Calculated properties

With r2SCAN + transition-state theory, we obtain for interstitial H in amorphous In-Ga-Zn oxide (In:Ga:Zn = 1:3:6) (154-atom sample no. 4) (remark: a learned potential made the glass; the activation energy is too high, to judge by measurements) a log D (base 10, D in cm²/s) at 100 °C with EF pinned at the CBM and trapping in the -1 charge state of -13.8.
With r²SCAN, we obtain for barium tin oxide (BaSnO₃) [Pm3̄m, cubic] (cubic perovskite, uniaxial tension along [111], lateral stresses relaxed) an energy relative to the unstrained structure at 1% tensile strain of 1.1 meV atom⁻¹, an energy relative to the unstrained structure at 2.5% tensile strain of 6.7 meV atom⁻¹, an energy relative to the unstrained structure at 5% tensile strain of 26.0 meV atom⁻¹, an energy relative to the unstrained structure at 7.5% tensile strain of 56.2 meV atom⁻¹ and an energy relative to the unstrained structure at 10% tensile strain of 96.2 meV atom⁻¹.
Calculations on Fe migration by the vacancy mechanism in NbSi2 [P6222] (on Nb's site, paired with a vacancy of Nb) with r²SCAN (remark: not checked against measurements) yield a solute–vacancy binding energy (positive = attractive) of 0.23 eV.
With LAK on r2SCAN geometries, we obtain for an O atom (bonded to 3 In and 1 Zn; 3.74 Å from the defect) at interstitial H (charge -1; as H on metal; nearest metals In at 1.8 Å, Zn at 1.9 Å, In at 2.8 Å, Zn at 2.9 Å and In at 2.9 Å) in amorphous In-Zn oxide (In:Zn = 5:1) (remark: such values missed their lab check; a learned potential made the glass; usually not the lowest form at this charge) a ¹⁷O C_Q of -1.61 MHz.
With rev-vdW-DF2, we obtain for SiH₃SiH₂SiH₂ on the Ni/Si-terminated (111) surface of NiSi at an initial PF₃ coverage of 2.6 nm⁻² (supercell area of 1.16 nm²) a shortest bond from adsorbate Si to surface Si of 2.38 Å, a longest intra-adsorbate Si-H bond length of 1.50 Å and a longest Si-Si bond length in the adsorbate of 2.35 Å.
Calculations on aqueous-phase scission of the molybdenum–oxygen bond in MoO₂(OH)-OMoO₂OH (a molecular model for MoO₃) by H₃PO₄ (explicit solvation by 4 further H2O, 1 mol dm⁻³ etchant, mechanism in which the metal first coordinates the new ligand) with PBE0-D3(BJ)/SMD//B3LYP-D4 (remark: this method missed its lab check; the metal has fewer neighbors than in many solids, so may react far more easily than its film; the metal may hold too few waters; ωB97M-V's barriers on metals are below measured ones; forms with a further bridge, which can be much lower, were left out) yield an overall free-energy barrier ΔG‡ (25 °C, largest climb from the reactants or any earlier minimum) of 39.5 kJ/mol and a log10 k (Eyring, per bond, k in s⁻¹, 25 °C, 1 M etchant) of 5.9.
Calculations on hydrogen interstitial defect in a-Sn-Zn-O, Sn/Zn = 1/1 (charge state -1, H bonded to Zn (1.59 Å) and Sn (1.88 Å), closest O 2.33 Å away from H) with r²SCAN (remark: a learned potential made the glass; this method's wavenumbers just missed their lab check) yield a frequency of the highest harmonic H mode of 1817 1/cm and a Bader charge on H of -0.43 e.
Calculations on one triplet O2 molecule in amorphous Na2Si2O5 (at one cell's bottleneck, in a ring of 2 Na, 5 Si and 7 O atoms, centred 2.02 Å from the nearest atom of the undisturbed glass, closest contact O to O 2.37 Å) with PBE0-D3(BJ) on r2SCAN+rVV10 geometries (remark: not checked against measurements; a learned potential made the glass; bonds of the glass change; the search can miss sites where the gas takes an electron or reacts; a lower path may be missing) yield a permeation barrier (highest point on the lowest-barrier path through the glass, relative to the free gas) of 1.86 eV and a migration energy Em (deepest site to the peak of the lowest-barrier path across the glass) of 1.90 eV.
Calculations on Sn_Ge–Vac_Si in zinc blende SiGe (an ordered alloy, charge 0, spin 1, about C3v symmetry, nucleus: Si with 3 Ge at 2.39 to 2.44 Å and 1 Sn at 2.70 Å, 4.31 Å from the atom with the most spin, mean of 3 alike) with r2SCAN on HSE06 geometries (remark: the ground state is unsure; probably depends on the cell's size; the isotropic part lacks core polarization) yield a Fermi-contact hyperfine coupling a for silicon-29 of -27.2 MHz and an axial component b of the ²⁹Si hyperfine tensor (A∥ = a + 2b) of -4.06 MHz.
Calculations on a substitutional magnesium impurity at the silicon site neighboring a substitutional vanadium impurity at the silicon site in 4H-silicon carbide [P6₃mc, hexagonal] (4H polytype, charge +1, spin 1, on the hexagonal site of Si and the quasi-cubic site of Si, about Cs symmetry, nucleus: Si with 4 C at 1.84 to 1.88 Å, 1.84 Å from the atom with the most spin, mean of 2 alike) with DD-PBE0 on HSE06 geometries (remark: the isotropic part lacks core polarization) yield a Fermi-contact hyperfine coupling a for silicon-29 of 12.4 MHz and an axial component b of the ²⁹Si hyperfine tensor (A∥ = a + 2b) of 0.25 MHz.
With DD-PBE0, we obtain for one F atom replacing one O atom in amorphous Ga-Zn oxide (Ga:Zn atomic ratio 2:1) (site: O, original bonds: O–Ga 1.84 Å, O–Ga 1.86 Å, O–Ga 1.87 Å) (remark: a learned potential made the glass; not checked against measurements; one site in one model) a Fermi level, counted upwards from the conduction band minimum, at which the ion takes two electrons and parts into a neutral O vacancy and a distant ion (charge +1) of -0.55 eV.
Calculations on Zn/Ti co-substituted wurtzite AlN with cation-site fractions of 8.33% Zn and 8.33% Ti ((0001) film, equibiaxial strain -3%, one SQS realization (Al₄₀Zn₄Ti₄N₄₈), lowest unconstrained path found for polarization switching in 48 f.u.) with r2SCAN+rVV10 (remark: not checked against measurements; may be too low) yield an energy barrier to polarisation reversal, ΔEb of 90.7 meV per formula unit.
Calculations on a Zn atom (bonded to 4 O; 2.95 Å from the defect) at interstitial H (charge -1; as a hydroxyl; nearest metals Ga at 2.4 Å, In at 2.8 Å, Zn at 2.9 Å, Zn at 3.0 Å and Ga at 3.6 Å) in a-InGaZnO (In:Ga:Zn = 3:2:1) with LAK on r2SCAN geometries (remark: such values missed their lab check; a learned potential made the glass; it may ionize in a larger cell; metals trap two of the electrons, and in HSE06 such forms are almost never as stable as charge +1; includes a lasting rearrangement of the glass) yield a ⁶⁷Zn quadrupolar coupling constant C_Q of 26.4 MHz.
Calculations on diffusion of the Ti vacancy along the coincidence interface of C54 TiSi2(001) with N-terminated wurtzite AlN(000-1) (0.1° twist, 4:9 matching of 2D unit cells, 2.5% and 1.9% strain on the AlN side, axes a, b, c in order of increasing length) with GGA-PBEsol (remark: the same calculation in r2SCAN missed its lab check; an idealized interface) yield an Em along [110] of 1.52 eV, an activation energy for in-plane migration normal to [110] of 1.52 eV, a minimum migration barrier over directions, relative to the bulk value of -2.32 eV and a migration barrier in the easiest direction minus the bulk's, plus the segregation energy of -4.26 eV.
With r2SCAN+rVV10//rev-vdW-DF2, we obtain for the reaction C2H4* + O* → CH2CH* + OH* on Rh(100) (remark: the same calculation in rev-vdW-DF2 missed its lab check) a barrier height from the separately adsorbed reactants of 1.13 eV.
With HSE, we obtain for Sn_In–Vac_Ga in CuAu-type InGaAs₂ (atomically ordered alloy, global-minimum geometry for each charge state q) (remark: not checked against measurements) a transition level ε(-1/-2) measured from the VBM of 0.34 eV, a pressure derivative of the (-1/-2) level position above the valence-band maximum of -15 meV/GPa and a pressure coefficient of the depth of the (-1/-2) charge transition level below the conduction band edge of 118 meV/GPa.
With transition-state theory with Eckart tunneling on PBE0-D3(BJ)//ωB97X-D3(BJ), we obtain for the gas-phase protolysis TaCp(CO)4 + N2H4 → Ta(NH2NH)(CO)4 + CpH (remark: the same calculation in ωB97M-V missed its lab check on rates) a log10 k at 100 °C (high-pressure limit, k in cm³ molecule⁻¹ s⁻¹) of -31.5, a log10 k at 200 °C (high-pressure limit, k in cm³ molecule⁻¹ s⁻¹) of -28.1, a log10 k at 300 °C (high-pressure limit, k in cm³ molecule⁻¹ s⁻¹) of -25.8 and a log10 k at 400 °C (high-pressure limit, k in cm³ molecule⁻¹ s⁻¹) of -24.1.
Calculations on Al/Nb-codoped HfO₂ in the antipolar Pbca phase, 6.25 cation% Al and 6.25 cation% Nb (Hf₂₈Al₂Nb₂O₆₄ SQS supercell, one configuration, matched to the polar phase's (001) plane at 0% biaxial strain, own lowest-energy orientation) with HSE06 on r2SCAN+rVV10 geometries (remark: not checked against measurements) yield a HOMO offset relative to the polar Pca2_1 film, with levels aligned at the anions of -0.04 eV and a conduction band edge relative to that of the polar Pca21 film, with levels aligned at the anions of -0.16 eV.
With r2SCAN+rVV10, we obtain for the reaction O-H* + Si3H8 → O-SiH2(SiH3)* + SiH4 (first ligand exchange) on amorphous SiO2 with 4.1 OH per nm² (1.45 nm² cell) (remark: one patch of a glass that a learned potential made) a slab HOMO energy vs. vacuum before reaction of -8.14 eV, an E_LUMO − E_vac of the slab before reaction of -1.94 eV, a μz(TS) − μz(initial surface) per cell with z pointing out of the surface of -0.36 e Å and a Hirshfeld (stockholder) charge of the reacting O atom in the transition structure of -0.19 e.
With r²SCAN, we obtain for an interstitial C defect in the near-interface region of an Al₂O₃/4H-SiC(0001) stack (1.7 Å into the 4H-SiC from interface 2, the C face, (000-1), of 4H-SiC against Al2O3, bonded to 2 C at charge +2, bonded to 2 C + 1 Si at charge -2) (remark: one site in one model; shallow levels aren't counted; includes a wider rearrangement of the stack; the defect moves or rebonds away from this site) a stable charge state in the p-type limit (EF at the top of the 4H-SiC valence band) of 2 e and a q(EF = EC), 4H-SiC of -2 e.
With r²SCAN, we obtain for a Bi_P center in B3 aluminium phosphide a nearest-neighbor Bi-Al distance (charge state +1) of 2.63 Å and a displacement of Bi from the lattice site in charge state +1 of 0.08 Å.
Calculations on vacancy-mediated migration of silver in vanadium mononitride (VN) [P6̄m2, hexagonal] (substituting for V, as a complex with a vacant V site) with RPBE on r2SCAN geometries (remark: not checked against measurements; a structure wasn't relaxed in its final electronic state) yield a solute–vacancy binding energy (positive = attractive) of 0.40 eV.
Calculations on randomly placed Ta atoms on Sc sites in Al3Sc [Pm-3m] (2.9 per 100 lattice sites, or 12% of the Sc sites) with r2SCAN on PBEsol geometries yield an approximate relative contribution of scandium to the PDOS at EF of 57 %, an approximate relative contribution of aluminum to the PDOS at EF of 29 % and an approximate relative contribution of tantalum to the PDOS at EF of 14 %.
With r2SCAN+rVV10, we obtain for molybdenum (211) surface, bare before adsorption, with 16.5 × 10¹⁴ N atoms/cm² adsorbed (0.97 nm² supercell) (remark: a rebuilt layer, which a real surface needn't reach; from a provisional projection; its electronic state is in doubt; r2SCAN+rVV10's magnetism here may be an artefact) a mean ICOHP per N–Mo bond for added N coordinated to 5 Mo and lying more than 0.6 Å below at least one of them of -3.90 eV and a mean nitrogen–molybdenum bond order from ICOBI for added nitrogen that is 5-fold coordinated by molybdenum and sits over 0.6 Å below at least one of those atoms of 0.54.
With LAK on r2SCAN geometries, we obtain for a Ga atom (bonded to 4 O; 3.04 Å from the defect) at an O vacancy holding one H (charge -1; as H on metal; the missing O was bonded to 4 Zn; nearest metals Zn at 1.6 Å, Zn at 1.8 Å, Zn at 1.8 Å, Zn at 2.5 Å and Zn at 3.4 Å) in gallium zinc oxide (amorphous, 1 Ga per 5 Zn) (remark: such values missed their lab check; a learned potential made the glass; metals trap two of the electrons, and in HSE06 such forms are almost never as stable as charge +1) a nuclear quadrupole coupling constant C_Q of ⁷¹Ga of 18.1 MHz.
Calculations on a Cu_Al center in rhombohedral LAO [R3̄c, rhombohedral] (total magnetization (μB): 1 for q = -1, 0 for q = -2) with DD-r2SCAN (remark: such barriers missed their lab check, and real ones can be far lower) yield a classical thermal barrier for electron capture from the 1D configuration-coordinate model, starting charge state -1 of 0.00 eV and a Marcus activation energy for electron capture by the defect in charge state -1 of 0.00 eV.
With CCSD(T)//ωB97X-D3(BJ), we obtain for the gas-phase dissociative electron attachment e⁻ + AlMe2(acac) → AlMe2 + acac⁻ (acac: acetylacetonato) (remark: not checked against measurements) a thermochemical reaction threshold ΔE(0 K) of 3.20 eV.
With transition-state theory with Eckart tunneling on ωB97M-V//ωB97X-D3(BJ), we obtain for the gas-phase oxidative addition Mo(EtCp)2 + H2 → MoH2(EtCp)2 (remark: this method missed its lab check on rates; needs a change of spin, so may be far slower; may be far slower at low pressure; a path in another spin may be far faster) a common logarithm of the limiting high-pressure second-order rate constant in cm³/(molecule·s) at 100 °C via the triplet pathway of -22.3, a common logarithm of the limiting high-pressure second-order rate constant in cm³/(molecule·s) at 200 °C via the triplet pathway of -19.9, a common logarithm of the limiting high-pressure second-order rate constant in cm³/(molecule·s) at 300 °C via the triplet pathway of -18.4 and a common logarithm of the limiting high-pressure second-order rate constant in cm³/(molecule·s) at 400 °C via the triplet pathway of -17.3.
Calculations on a Pdᵢ center in wurtzite cadmium sulphide with r2SCAN+rVV10 with HSE06 band edges (remark: a lower state may be missing; a further charge may be stable; a charge may not be stable) yield a highest thermodynamically stable charge state of 2 e.
Calculations on N_O–Vac_In in IGZO (InGaZnO₄) [P2/m, monoclinic] (Ga and Zn ordered in rows, charge -1, spin 1/2, on the In site with 6 O at a mean 2.19 Å and the O site with 1 Ga and 3 In at a mean 2.15 Å, about C1 symmetry, nucleus: In with 5 O at 2.03 to 2.18 Å, 3.34 Å from the atom with the most spin) with HSE (remark: this charge is never the stable one; the isotropic part lacks core polarization) yield a ¹¹⁵In hyperfine A-tensor eigenvalue with the smallest absolute value of -4.02 MHz, an intermediate-magnitude principal value of the ¹¹⁵In hyperfine tensor of -7.32 MHz and a principal ¹¹⁵In hyperfine coupling constant of largest magnitude of -7.42 MHz.
Calculations on an F atom (bonded to Si of the surface) of reacted HF (split into F (on Si) and H (on Si)) on bare 2×2 adatom–rest-atom reconstructed (111) face of Si (coverage = 0.65/nm2) with PBEsol ΔSCF on r2SCAN+rVV10 geometries (remark: the real surface's full reconstruction is left out; other products may be lower) yield a F 1s binding energy (referenced to the vacuum level of the adsorbate-free surface, calibrated to one measured line) of 690.58 eV.
Calculations on an O atom (bonded to 2 In and 1 Ga; 1.87 Å from the defect) at interstitial H (charge +1; as a hydroxyl; nearest metals Ga at 2.3 Å, In at 2.6 Å, In at 2.8 Å, Ga at 3.1 Å and In at 3.2 Å) in amorphous In-Ga-Zn oxide (In:Ga:Zn = 2:1:1) with r²SCAN (remark: such values missed their lab check; a learned potential made the glass; includes a lasting rearrangement of the glass) yield a ¹⁷O C_Q of 3.49 MHz and an EFG tensor asymmetry of 0.12.